Simulation summary

DFT (PBE) run on HfSrSe3 (Pm-3m) finished: shear modulus (Hill average) = 30.84 GPa, Young's modulus (Hill average) = 79.65 GPa, elastic constant C11 = 121.2 GPa, elastic constant C12 = 34.86 GPa, elastic constant C44 = 24.57 GPa
PET-MAD-S 1.6+D3(BJ) (machine-learned potential) run on In4TeSe2S (P3m1) finished: shear modulus (Hill average) = 15.65 GPa, Young's modulus (Hill average) = 39.71 GPa, elastic constant C11 = 66.69 GPa, elastic constant C12 = 23.19 GPa, elastic constant C13 = 13.70 GPa, elastic constant C33 = 36.93 GPa
DFT (PBE) run on Sc2YN3 (P-3m1) (remark: doubtful) finished: shear modulus (Hill average) = 134.3 GPa, Young's modulus (Hill average) = 322.9 GPa, elastic constant C11 = 361.4 GPa, elastic constant C12 = 94.16 GPa, elastic constant C13 = 84.56 GPa, elastic constant C33 = 376.2 GPa
AM05 run on Cd2AsBr (P3m1) finished: shear modulus (Hill average) = 7.08 GPa, Young's modulus (Hill average) = 19.42 GPa, elastic constant C11 = 58.06 GPa, elastic constant C12 = 43.53 GPa, elastic constant C13 = 9.63 GPa, elastic constant C33 = 24.57 GPa
AM05 run on Mg3HgS2Se2 (Cmm2) finished: shear modulus (Hill average) = 14.62 GPa, Young's modulus (Hill average) = 40.11 GPa, Poisson's ratio (Hill average) = 0.371, longitudinal speed of sound in a polycrystal = 4.199 km/s, transverse speed of sound in a polycrystal = 1.899 km/s
MACE-MPA-0 (machine-learned potential) run on Co4VSi10 (I4/mmm) finished: shear modulus (Hill average) = 65.63 GPa, Young's modulus (Hill average) = 172.7 GPa, elastic constant C11 = 236.9 GPa, elastic constant C12 = 87.93 GPa, elastic constant C13 = 136.2 GPa, elastic constant C33 = 213.8 GPa
MACE-MPA-0 (machine-learned potential) run on Zr2N2O (I4/mmm) finished: shear modulus (Hill average) = 19.57 GPa, Young's modulus (Hill average) = 55.91 GPa, Poisson's ratio (Hill average) = 0.429, longitudinal speed of sound in a polycrystal = 6.177 km/s, transverse speed of sound in a polycrystal = 2.180 km/s, elastic Debye temperature = 280.1 K
DFT (PBEsol) run on wurtzite InAs (P63mc) finished: shear modulus (Hill average) = 25.76 GPa, Young's modulus (Hill average) = 66.93 GPa, elastic constant C11 = 92.58 GPa, elastic constant C12 = 41.72 GPa, elastic constant C13 = 30.62 GPa, elastic constant C33 = 109.1 GPa; vs measured: InAs (F-43m): Young's modulus = 74 GPa; InAs (zincblende, F-43m): shear modulus = 31.4 GPa (isotropic polycrystal average)
PET-OMAD-S (machine-learned potential) run on Nb4TaN5 (R-3m) finished: shear modulus (Hill average) = 153.6 GPa, Young's modulus (Hill average) = 400.0 GPa, elastic constant C11 = 529.8 GPa, elastic constant C12 = 215.3 GPa, elastic constant C13 = 270.4 GPa, elastic constant C33 = 459.7 GPa
DFT (LDA) run on galena (PbS) (Fm-3m), started as rocksalt finished: shear modulus (Hill average) = 34.49 GPa, Young's modulus (Hill average) = 87.86 GPa, elastic constant C11 = 162.5 GPa, elastic constant C12 = 15.77 GPa, elastic constant C44 = 19.69 GPa, Poisson's ratio (Hill average) = 0.274; vs measured: shear modulus = 33 GPa (cubic, polycrystal, 293 K, isotropic average from single-crystal data), Young's modulus = 71.5 GPa (galena), C11 = 124 GPa, C12 = 29.8 GPa (galena, single crystal, 298 K), C44 = 24.8 GPa (galena, single crystal, 298 K), Poisson's ratio = 0.28 (rock salt, ultrasonic sound velocity)
PET-MAD-S 1.6 (machine-learned potential) run on MoWSe6 (P4/mmm) finished: shear modulus (Hill average) = 25.07 GPa, Young's modulus (Hill average) = 67.76 GPa, elastic constant C11 = 109.9 GPa, elastic constant C12 = 92.60 GPa, elastic constant C13 = 26.19 GPa, elastic constant C33 = 174.1 GPa
PET-MAD-S 1.6+D3(BJ) (machine-learned potential) run on Al4PAs2Sb (Aem2) finished: shear modulus (Hill average) = 38.44 GPa, Young's modulus (Hill average) = 96.65 GPa, highest zone-centre vibration of the computed cell = 403.0 cm⁻¹, energy relative to the Pmm2 order = 5.922 meV/atom
PET-MAD-S 1.6 (machine-learned potential) run on NbTiO4 (Pmn21) finished: shear modulus (Hill average) = 88.25 GPa, Young's modulus (Hill average) = 233.5 GPa, Poisson's ratio (Hill average) = 0.323, longitudinal speed of sound in a polycrystal = 8.119 km/s, transverse speed of sound in a polycrystal = 4.154 km/s, elastic Debye temperature = 621.4 K
DFT (PBE) run on Ba2AgO6I (Fm-3m) (remark: doubtful) finished: shear modulus (Hill average) = 29.31 GPa, Young's modulus (Hill average) = 79.18 GPa, elastic constant C11 = 116.2 GPa, elastic constant C12 = 74.31 GPa, elastic constant C44 = 36.73 GPa, Poisson's ratio (Hill average) = 0.350
MACE-MPA-0 (machine-learned potential) run on CuSrO2 (P4/mmm), on the lattice of CaCuO2 finished: shear modulus (Hill average) = 96.20 GPa, Young's modulus (Hill average) = 247.6 GPa, elastic constant C11 = 358.3 GPa, elastic constant C12 = 162.1 GPa, elastic constant C13 = 115.8 GPa, elastic constant C33 = 271.0 GPa
DFT (LDA) run on AlIn3O6 (R3) finished: shear modulus (Hill average) = 81.87 GPa, Young's modulus (Hill average) = 215.1 GPa, elastic constant C11 = 342.7 GPa, elastic constant C12 = 168.5 GPa, elastic constant C13 = 122.3 GPa